We ran hybrid DFT (HSE06) on C5 Mo4 W1 (#187) and found that its density of states within about 0.2 eV of the Fermi level is 0.145 states/eV per atom.